{"compound": "tetragonal Ba-Sr-Mg compound BaSr5Mg4", "space_group": "P4/mmm, tetragonal", "system": "neutral Sr vacancy (V(Sr)) (site 1 of 3), 40-atom cell, from the pure elements", "method": "r2SCAN meta-GGA", "remark": "doubtful", "defect formation energy [eV]": 1.49}
{"compound": "rhombohedral potassium tantalum oxide (KTaO3)", "space_group": "R-3, rhombohedral", "system": "neutral K vacancy (V(K)), 40-atom cell, from the pure elements", "method": "DFT (PBEsol)", "defect formation energy [eV]": 4.67}
{"compound": "monoclinic Sb6S2Te7", "space_group": "C2/m, monoclinic", "method": "DFT (PBEsol)", "energy of formation [eV/atom]": -0.13}
{"compound": "tetragonal tungsten germanide (WGe2)", "space_group": "I4/mmm, tetragonal", "system": "substitutional Sn on the W site (Sn(W)), 1 in 9", "method": "DFT (PBEsol)", "substitution energy [eV]": 3.36}
{"compound": "CsNa2F3", "space_group": "Immm", "method": "DFT (PBEsol)", "remark": "doubtful", "hole mass (harmonic mean over directions) [m_e]": 2.393}
{"compound": "monoclinic SnGeSe2", "space_group": "Cm, monoclinic", "method": "r2SCAN meta-GGA", "remark": "doubtful: the k-points may have missed a band edge, or a crossing of bands", "theoretical gap between filled and empty levels [eV]": 0.153}
{"compound": "tetragonal W-Pd-Sn compound WPd12Sn3", "space_group": "P4/mmm, tetragonal", "system": "neutral W-on-Sn antisite (W(Sn)) (site 2 of 2), 32-atom cell", "method": "HSE06 hybrid DFT", "density of states within about 0.4 eV of the Fermi level [states/eV per atom]": 0.554}
{"compound": "monoclinic Pd8Si2P", "space_group": "C2/m, monoclinic", "system": "(110) surface plane, 11.6 Å film", "method": "BLYP", "remark": "doubtful: it includes the strain energy of another functional's geometry", "surface energy [J/m2]": 0.92}
{"compound": "monoclinic tungsten chloride (WCl4)", "space_group": "C2/m, monoclinic", "system": "neutral native Cl interstitial (Cl(i)), 40-atom cell, Cl-rich", "method": "optB88-vdW", "remark": "doubtful: it includes the strain energy of another functional's geometry", "defect formation energy [eV]": 0.97}
{"compound": "trigonal hafnium zirconium nitride (Hf3ZrN2)", "space_group": "P-3m1, trigonal", "system": "substitutional F on the N site (F(N)) (next to 6 Hf), 1 in 12", "method": "r2SCAN meta-GGA", "lattice constant a [Å]": 6.493, "lattice constant c [Å]": 5.190, "mean distance from the doped site to its 6 nearest neighbours [Å]": 2.395, "change in volume per atom [%]": 0.458}
{"compound": "orthorhombic In3Ga3As2Sb4", "space_group": "Pmm2, orthorhombic", "system": "substitutional B on the Ga site (B(Ga)) (site 1 of 3), 1 in 6", "method": "HSE06 hybrid DFT", "substitution energy [eV]": 1.98}
{"compound": "cubic Mn-Pd-Cu compound MnPdCu4", "space_group": "F-43m, cubic", "system": "substitutional Mg on the Mn site (Mg(Mn)), 1 in 4", "method": "v2-sregTM", "density of states within about 0.4 eV of the Fermi level [states/eV per atom]": 0.431, "spin polarisation near the Fermi level [%]": -14.16, "net spin moment of the cell [μB]": 13.24, "largest spin moment on one atom [μB]": 4.000}
{"compound": "monoclinic Pd-Au-Sn compound Pd8AuSn2", "space_group": "C2/m, monoclinic", "system": "(001) surface plane, 12.1 Å film", "method": "DFT (PBEsol)", "work function [eV]": 4.70}
{"compound": "tetragonal Mo-Ir compound MoIr2", "space_group": "I41/amd, tetragonal", "system": "(001) surface plane, 17.3 Å film", "method": "DFT (PBEsol)", "surface energy [J/m2]": 3.65}
{"compound": "NiSbAs", "space_group": "Pmn21", "method": "r2SCAN meta-GGA", "lattice constant a [Å]": 3.734, "lattice constant b [Å]": 4.936, "lattice constant c [Å]": 6.055, "density [g/cm³]": 7.600, "mean distance to the nearest neighbour [Å]": 2.419, "shortest distance between two atoms [Å]": 2.368}
{"compound": "rock-salt GaN", "space_group": "Fm-3m", "system": "Al substituting for Ga, 1 in 27", "measured": "undoped GaN (P63mc): band gap = 3.45 eV (298 K, direct)", "method": "HSE06 hybrid DFT", "theoretical widest gap near the Fermi level [eV]": 1.984, "theoretical gap between filled and empty levels [eV]": 1.984}
{"compound": "MgPb3Sn2Se6", "space_group": "P3m1", "method": "DFT-LDA", "remark": "doubtful: it includes the strain energy of another functional's geometry", "energy of formation [eV/atom]": -0.58}
{"compound": "tetragonal uranium copper germanide (UCu2Ge2)", "space_group": "I4/mmm, tetragonal", "system": "(100) surface plane, 6.0 Å film", "method": "PBEsol+SOC", "surface energy [J/m2]": 1.79}
{"compound": "rhombohedral Ba-Ir-Ga compound BaIrGa2", "space_group": "R-3m, rhombohedral", "system": "(11-20) surface plane, 6.4 Å film", "method": "DFT (PBEsol)", "theoretical band gap [eV]": 0.00}
{"compound": "tetragonal Ta-W compound TaW", "space_group": "P4/nmm, tetragonal", "system": "substitutional Sc on the Ta site (Sc(Ta)), 1 in 16", "method": "r2SCAN meta-GGA", "substitution energy [eV]": 1.29}
{"compound": "rhombohedral magnesium cadmium sulfide (MgCd4S5)", "space_group": "R3m, rhombohedral", "system": "(11-20) surface plane, 8.2 Å film", "method": "DFT (PBEsol)", "ionization energy [eV]": 6.08}
{"compound": "cubic cobalt selenide (Co5Se8)", "space_group": "F-43m, cubic", "method": "SevenNet-l3i5 (machine-learned potential)", "volume [Å³/atom]": 18.5}
{"compound": "tetragonal Sr-Mg-Ag compound SrMg2Ag4", "space_group": "I4/mmm, tetragonal", "system": "(100) surface plane, 3.6 Å film", "method": "r2SCAN meta-GGA", "remark": "doubtful", "density of states within about 0.2 eV of the Fermi level [states/eV per atom]": 0.506}
{"compound": "monoclinic Pt2S2SeTe", "space_group": "P21/m, monoclinic", "system": "substitutional Cl on the S site (Cl(S)) (site 1 of 2), 1 in 8", "method": "SOGGA", "theoretical gap between filled and empty levels [eV]": 0.000}